First-principles data

Crystal & Symmetry & Case & Functional & Remark & Result \\
\hline
orthorhombic intermetallic FeCoPt & Pnma & - & DFT (PBEsol) & - & ΔE$_f$ -0.06 eV atom⁻¹ \\
Si3C2Sn & P3m1 & - & DFT (r2SCAN) & - & ΔE$_f$ 0.39 eV atom⁻¹ \\
orthorhombic intermetallic Ti$_2$Mo$_5$Co & Pmmm & +1% uniaxial deformation along [100] & DFT (PBEsol) & - & DOS within ~0.2 eV of E$_F$ 0.785 states/eV per atom; spin polarisation in the vicinity of the Fermi level 10.13 %; largest local spin magnetic moment μ$_{spin}$ 0.861 Bohr magnetons; strain energy 1.287 meV/atom; uniaxial stress (tension positive) 2.718 GPa \\
monoclinic intermetallic Mo$_5$Ru$_3$Ni$_2$ & Cm & pressure: 2.5 GPa & DFT (PBEsol) & - & DOS within ~0.2 eV of E$_F$ 0.941 states/eV per atom \\
MgHg2Zn3Se6 & Pmm2 & - & evGW0@r2SCAN & - & calculated E$_{gap}$ 1.53 eV \\
trigonal zinc tin selenide (ZnSnSe) & P3m1 & - & hybrid DFT (HSE06) & - & volume per atom 22.6 Å^3/atom \\
tetragonal indium gold antimonide (In$_3$AuSb$_4$) & P4/mmm & - & DFT (PBEsol) & - & volume per atom 26.3 Å^3/atom \\
Ca2AgCuS2F2 & P-4m2 & - & hybrid DFT (HSE06) & - & calculated E$_{gap}$ 2.49 eV \\
monoclinic potassium aluminum telluride (KAlTe$_2$) & C2/c & - & DFT (PBEsol) & - & incompressibility 14 GPa \\
tetragonal PbGeSi$_4$N$_8$ & I-4 & - & PET-OMat-S (machine-learned potential) & - & ΔE$_f$ -0.48 eV atom⁻¹ \\
monoclinic intermetallic CrRu$_2$Rh$_6$ & C2/m & biaxial ε$_∥$ = +1.2%, (001) plane & SevenNet-0 (machine-learned potential) & - & strain energy 4.045 meV/atom; ⟨σ$_∥$⟩ (tension positive) 3.763 GPa \\
tetragonal intermetallic Cr$_2$NiAu & P4/mmm & - & WC & - & DOS within ~0.4 eV of E$_F$ 1.043 states/eV per atom; largest local spin magnetic moment μ$_{spin}$ 2.053 Bohr magnetons \\
rhombohedral tantalum molybdenum oxide (TaMo$_3$O$_8$) & R-3 & - & MS0 & - & DOS within ~0.4 eV of E$_F$ 0.241 states/eV per atom; spin polarisation in the vicinity of the Fermi level 99.37 %; largest local spin magnetic moment μ$_{spin}$ 2.079 Bohr magnetons \\
orthorhombic ordered In$_{0.8}$Al$_{0.2}$P$_{0.6}$As$_{0.4}$ & Imm2 & - & DFT (r2SCAN) & - & volume per atom 25.5 Å^3/atom \\
MgLa2MnO6 & R-3 & - & PBEsol+SOC & - & largest local spin magnetic moment μ$_{spin}$ 2.642 Bohr magnetons; max. abs. orbital moment on a single atom 0.020 Bohr magnetons \\
cubic zinc nickel sulfide (ZnNi$_3$S$_4$) & P-43m & - & PBEsol+DMFT & - & max. long-lived d moment (PM state) 0.184 Bohr magnetons; instantaneous d-shell moment (maximum over sites) 1.095 Bohr magnetons; quasi-particle mass in units of the bare band mass 1.432 \\
orthorhombic magnesium aluminum silicide (Mg$_2$AlSi$_2$) & Immm & -0.8% uniaxial deformation along [010] & DFT (PBEsol) & - & volume per atom 17.8 Å^3/atom \\
MoPt3 & P63/mmc & - & MEAM (force field) & - & G$_{Hill}$ 72.03 GPa; E$_{VRH}$ 198.6 GPa; relative energy vs. the Pmmn polymorph 34.44 meV/atom; Poisson's ratio (Hill) 0.379; polycrystalline longitudinal elastic wave velocity v$_l$ 4.396 km/s; v$_t$ (polycrystal) 1.944 km/s \\
scheelite-type calcium tungstate & - & - & evGW@r2SCAN & - & calculated E$_{gap}$ 7.09 eV \\
tetragonal intermetallic PdCuGa$_2$ & P4/mmm & - & DFT (r2SCAN) & doubtful: the k-mesh, or the interpolation on it, may be too coarse & a 3.144 Å; lattice constant c 5.650 Å \\
orthorhombic Ga$_2$AlN$_2$P & Imm2 & biaxial ε$_∥$ = -0.5%, (010) plane & hybrid DFT (HSE06) & - & optical absorption threshold at 10 per micron 3.906 eV; reflectance R at λ = 589 nm 20.37 %; real part of the complex refractive index at 589 nm 2.645; k (589 nm) 0.020; real part of the complex refractive index at 193 nm 2.976; k (193 nm) 1.899 \\
orthorhombic intermetallic LiIrSn$_2$ & Cmcm & - & PET-OMat-S (machine-learned potential) & doubtful: it relaxed to a cell whose proportions differ from the given one's by over 8% & incompressibility 71 GPa \\
AgH4C2N3Te2 & P21/c & - & rVV10 & - & calculated E$_{gap}$ 2.09 eV \\
rhombohedral intermetallic Sc$_4$Pd$_2$AgIn & R-3m & biaxial ε$_∥$ = -0.5%, (11-20) plane & DFT (r2SCAN) & - & lattice constant c 23.45 Å; theoretical density 6.570 g/cm³; mean nearest-neighbour distance 2.877 Å; distance from scandium to the closest atom in its first coordination shell 2.840 Å; d$_{max}$ from Sc to its first coordination shell 3.379 Å; out-of-plane strain ε$_⊥$ for the (11-20) orientation 0.517 % \\